DFT results

Within r²SCAN+rVV10, a free-standing (010) film of 6 cation layers cut from polar orthorhombic (Pca21) Hf0.5Zr0.5O2 (polar axis c, Hf and Zr in alternate planes, 2×1 cell, bare, doped with 1 Si for Hf per 53 Å² cell, dopants in the outermost cation layer) (remark: not checked against measurements) is found to have a mean effective coordination number of Si of 4.0, a mean bond length of Si of 1.639 Å, a mean Bader charge of Si of 3.21 e and a mean change in the bond vectors far from the dopants of 0.01 Å. Within r²SCAN+rVV10, a free-standing (010) slab of polar orthorhombic (Pca21) ZrO2 with 6 cation layers (polar axis c, 2×1 cell, bare, doped with 1 Si for Zr per 54 Å² cell, dopants in the outermost cation layer) (remark: not checked against measurements) is found to have a mean effective coordination number of Si of 4.0, a mean bond length of Si of 1.639 Å, a mean Bader charge of Si of 3.21 e and a mean change in the bond vectors far from the dopants of 0.01 Å.